Task: estimate the GGA-PBEsol result for α-cristobalite SiO2 [P41212] (at 1.5 GPa).
Answer: hole effective mass m$_h$* harmonically averaged over directions 2.012 m_0

Q: What does GGA-PBEsol give for tetragonal TiZr$_2$SiO$_8$ [I$\bar{4}$] (remark: doubtful)?
A: The hole effective mass m$_h$* harmonically averaged over directions is 2.314 m_0.

Task: estimate the TPSS result for trigonal NaAgBr$_2$ [P3m1] (with the lattice vectors of NaAgCl$_2$).
Answer: hole effective mass m$_h$* harmonically averaged over directions 0.919 m_0

Q: What does GGA-PBEsol give for tetragonal Ba$_2$SnZrO$_6$ [P4/mmm] (remark: doubtful)?
A: The hole effective mass m$_h$* harmonically averaged over directions is 1.162 m_0.

Q: What does GGA-PBEsol give for tetragonal PbAl$_2$HfO$_6$ [P4/mmm] (remark: doubtful)?
A: The hole effective mass m$_h$* harmonically averaged over directions is 0.466 m_0.

Task: estimate the GGA-PBEsol result for monoclinic Pb$_6$SeS$_5$ [C2/m] (remark: doubtful).
Answer: hole effective mass m$_h$* harmonically averaged over directions 0.125 m_0

Q: What does GLLB-SC give for trigonal TiO$_2$ [P3$_2$21] (uniaxial strain ∥ [1$\bar{1}$00]: +1.6%) (remark: doubtful)?
A: The hole effective mass m$_h$* harmonically averaged over directions is 2.318 m_0.
When unstrained TiO2 (anatase, I41/amd) is measured, the hole mass is 0.8 m_e.

Task: estimate the GGA-PBE result for orthorhombic ordered Ti$_{0.5}$Hf$_{0.5}$O$_2$ [Cmmm] (biaxial ε$_∥$ = +1.6%, (001) plane).
Answer: hole effective mass m$_h$* harmonically averaged over directions 2.607 m_0

Q: What does WC give for hexagonal Na$_2$CO$_3$ ((0001) biaxial strain, ε$_∥$ = +4.5%, ε$_⊥$ = 0) (remark: doubtful)?
A: The hole effective mass m$_h$* harmonically averaged over directions is 2.434 m_0.

Task: estimate the GGA-PBEsol result for orthorhombic Os$_2$Si$_3$ [Pbcn] (biaxial ε$_∥$ = +1.5%, (001) plane).
Answer: hole effective mass m$_h$* harmonically averaged over directions 0.426 m_0, strain-induced change in total energy 9.031 meV/atom and direction-averaged in-plane stress σ$_{ip}$ (positive for tension) 6.810 GPa

Task: estimate the r²SCAN result for a 2D slab of MoS$_2$ (ε = +3% along the shortest lattice translation, zero transverse strain).
Answer: hole effective mass m$_h$* harmonically averaged over directions 1.931 m_0, strain-induced change in total energy 10.34 meV/atom and in-plane uniaxial stress (+ tensile, − compressive) 3.781 N/m

Task: estimate the PW91 result for rhombohedral PbB$_2$SnO$_6$ [R$\bar{3}$].
Answer: hole effective mass m$_h$* harmonically averaged over directions 1.892 m_0

Q: What does GGA-PBEsol give for CdZnSe2 [P3m1]?
A: The hole effective mass m$_h$* harmonically averaged over directions is 0.234 m_0.

Task: estimate the GGA-PBE result for rhombohedral Sc$_2$LaAlO$_6$ [R3].
Answer: hole effective mass m$_h$* harmonically averaged over directions 2.194 m_0, G$_{Hill}$ 63.95 GPa, modulus of elasticity (Hill average) 168.5 GPa, elastic stiffness coefficient c$_{11}$ 271.9 GPa and elastic stiffness coefficient c$_{12}$ 125.7 GPa

Task: estimate the GLLB-SC result for cubic ordered Sn$_{0.5}$Ge$_{2.5}$N$_4$ [F$\bar{4}$3m] (+1.6% axial strain along [001] at fixed cross-section) (remark: doubtful).
Answer: hole effective mass m$_h$* harmonically averaged over directions 1.014 m_0

Q: What does r2SCAN+rVV10 give for HfSn3O8 [I-42m] (at 2.5 GPa)?
A: The hole effective mass m$_h$* harmonically averaged over directions is 1.559 m_0.